DFT results

[r2SCAN+rVV10] Hg₈Te₁₂TiZn₃ (No. 1) (remark: the magnetic order is undecided): magnetization M = 0.00 μB/atom
[r2SCAN+rVV10] SbTe₄Th₅ (No. 123): formation energy = -1.23 eV/atom
[r²SCAN] CoMo₃Nb₈O₃₂ (No. 1): formation energy = -2.40 eV/atom
[r²SCAN] ScNbNi2Sn2 (I-42d): density ρ = 7.49 g cm⁻³, energy above the lowest-energy combination of other phases = -117 meV per atom, energy of cohesion = 4.97 eV/atom
[r2SCAN+rVV10] Hf₅NSi₃ (No. 193): magnetization M = 0.00 μB/atom
[r²SCAN] Ag₃STe (No. 2): magnetization M = 0.00 μB/atom
[r²SCAN] As₄BeGe₂Zn (No. 121): density ρ = 5.12 g cm⁻³, energy above the lowest-energy combination of other phases = 15 meV per atom, energy of cohesion = 3.29 eV/atom
[r2SCAN+rVV10] LaMgSi (No. 139): density ρ = 4.29 g cm⁻³, energy above the lowest-energy combination of other phases = 27 meV per atom, energy of cohesion = 4.20 eV/atom, electronic density of states at the Fermi level N(EF) = 0.42 per eV per atom
[r2SCANh] Nb₈O₃₂TiY₇ (No. 5): V/N = 12.0 Å³ per atom
[r2SCAN+rVV10] AsInTeZn (No. 25): compression modulus = 55 GPa
[r²SCAN] CaNi₇O₁₂ (No. 204): magnetization M = 0.30 μB/atom
[r²SCAN] Hf3AsN (Cmcm): compression modulus = 183 GPa
[r²SCAN] PtRh₃ (No. 139): compression modulus = 281 GPa
[r2SCAN+rVV10] Rb2Ag2ZrSe4 (C222): magnetization M = 0.00 μB/atom
[r²SCAN] Pt7SnSi2 (I4/mmm), (116) surface: adsorption energy of the undissociated H₂S molecule with the r²SCAN meta-GGA = -0.99 eV
[HSE06] BiO₆Sm₃ (No. 206) (remark: 4f levels left out): computed smallest direct band-gap energy Eg,dir = 3.51 eV, computed electronic band gap Eg with SOC included = 3.29 eV